CaLa2MgRu [P4/mmm]
functional: r2SCAN
V_zz at the Ca nucleus: -1.00 ×10²¹ V/m²
quadrupole asymmetry parameter for calcium: 0.00
unsigned quadrupole coupling constant (QCC) of Ca: 0.982 MHz
highest zero-field quadrupole resonance frequency of the Ca nuclei: 0.210 MHz
V_zz at the La nucleus: 9.62 ×10²¹ V/m²
quadrupole asymmetry parameter for lanthanum: 0.61